r²SCAN+D4 predicts that Si₂H₃ClF₄ (R3m, no. 160) has an energy of formation of -1.86 eV/atom.